Simulation summary

PBEsol on r2SCAN geometries run on hexagonal tungsten monocarbide (P-6m2, hexagonal), vacancy-assisted Ni migration, replacing carbon, with a carbon-site vacancy as its partner (remark: not checked against measurements) finished: solute–vacancy binding energy (positive = attractive) = 0.22 eV
optB86b-vdW on r2SCAN geometries run on cubic hafnium(III) nitride (Fm-3m, cubic), vacancy-assisted Pt migration, replacing nitrogen, with a nitrogen-site vacancy as its partner (remark: not checked against measurements) finished: solute–vacancy binding energy (positive = attractive) = 0.06 eV
PBEsol on r2SCAN geometries run on tetragonal ditungsten nitride (I41/amd, tetragonal), vacancy-assisted Ti migration, replacing tungsten, with a tungsten-site vacancy as its partner (remark: not checked against measurements; may be off by 1 eV or more, as the host rearranges round the W vacancy; the host's order may not be its lowest) finished: solute–vacancy binding energy (positive = attractive) = 1.33 eV
optB86b-vdW on r2SCAN geometries run on cubic zirconium(III) nitride (Fm-3m, cubic), vacancy-assisted Sn migration, replacing nitrogen, with a nitrogen-site vacancy as its partner (remark: not checked against measurements) finished: solute–vacancy binding energy (positive = attractive) = 0.21 eV